{"formula": "LaCuOSe", "sg": "P4/nmm", "case": "O vacancy, in the growth that favours it most", "xc": "r²SCAN with HSE06 band edges", "remark": "further charges may be stable", "formation energy with Fermi level in mid gap [eV]": 2.70}
{"formula": "Ba4Al3Ge5", "sg": "P-6m2", "case": "(10-10) surface, ending in Al (out of AlGe3) over Ge (out of Al2Ge2), half a plane of Ba and AlGe3 and, on the other side, ending in half a plane of Ba over Al2Ge (out of Al2Ge2), 3 Ge (out of AlGe3) and 4 Ba", "xc": "r²SCAN", "mean surface energy [J/m²]": 0.80, "mean tensile surface stress averaged over directions [N/m]": 0.9}